r2SCAN gives ScMg6Zn6 (space group Immm) a shear modulus of 45.2 GPa, a Young's modulus of 109 GPa, a Poisson ratio of 0.21, a density of 4.18 g/cm³, a hydrostatic bulk modulus of 62.6 GPa and a universal anisotropy index of 0.10. r2SCAN gives Ni2TaGa intermetallic (space group Fm-3m, no. 225) (remark: metallic, and in good metals electrons carry most of the heat) a bulk over shear modulus of 4.19, a longitudinal sound speed of 4.90 km/s, a transverse sound speed of 2.09 km/s, a mean sound speed of 2.36 km/s, a Debye temperature of 299 K and a minimum lattice thermal conductivity of 0.91 W/(m K).